CdZn7O8 in P3m1, +1% biaxial strain in the (11-20) plane / SOGGA (remark: doubtful: the gap is so narrow that the bands may be crossed or inverted) / calculated band gap: 0.12 eV
CO2 in Pbcn / HSE06+D3 (remark: doubtful: two programs disagree under rVV10) / lattice constant a: 4.875 Å / lattice constant b: 6.435 Å
zinc-blende GaSb in F-43m / PET-MAD-S 1.6 (machine-learned potential) / transverse speed of sound in a polycrystal: 2.278 km/s / elastic Debye temperature: 245.4 K [measured: transverse speed of sound = 2.52 km/s, Debye temperature = 269 K (cubic, 300 K)]
Ba3HfGeO7 in I4mm / HSE06 hybrid DFT / calculated smallest direct gap: 4.325 eV